Task: estimate the r²SCAN+rVV10 result for GdDyS2Cl2 [Pmm2].
Answer: nearest neighbours (Dy–Cl) 2.66 Å, nearest neighbours (Gd–Cl) 2.69 Å, nearest neighbours (Dy–S) 2.72 Å and nearest neighbours (Gd–S) 2.72 Å

Q: What does r2SCAN meta-GGA give for Y₃PdZn₂ [P4/mmm]?
A: The energy of formation is -0.56 eV per atom.

Task: estimate the r2SCAN meta-GGA result for Ti3Al5 [I4/mmm].
Answer: mean Bader charge (Ti) 0.80 e and mean Bader charge (Al) -0.48 e

Task: estimate the r²SCAN shifted to the HSE06 gap result for Li₂GaAlS₄ [I-4].
Answer: refractive index at long wavelengths 2.09, electronic permittivity 4.38, refractive index at 589 nm 2.16, birefringence at long wavelengths 0.011, birefringence at 589 nm 0.016 and Abbe number 24

Q: What does r2SCAN meta-GGA give for LaPd₆B [R-3m]?
A: The resistivity times mean free path along worst axis is 30.2 ×10⁻¹⁶ Ω m².

Task: estimate the r2SCAN meta-GGA result for HfAu₄In [C2/m].
Answer: reflectance (450 nm) 57 %, reflectance (550 nm) 59 %, reflectance (633 nm) 61 % and reflectance (650 nm) 61 %

Task: estimate the r2SCAN meta-GGA result for Y₂Pd₅Au [I4/mmm].
Answer: nearest neighbours (Pd–Au) 2.90 Å, nearest neighbours (Pd–Pd) 2.90 Å and nearest neighbours (Y–Pd) 2.90 Å

Q: What does r²SCAN+rVV10 give for Ta₃SeBr₄Cl₃ [P3m1]?
A: The mean electron mass is 2.90 electron masses.